GeIr2Se2S [Pc] by r2SCAN+rVV10, harmonic => root-mean-square displacement of Ge along one axis at 298 K by r2SCAN with dispersion forces 0.058 Å
ZnAl2GeN4 [I-4], element: Ge by r2SCAN+rVV10, harmonic => root-mean-square displacement of Ge along one axis at 298 K by r2SCAN with dispersion forces 0.052 Å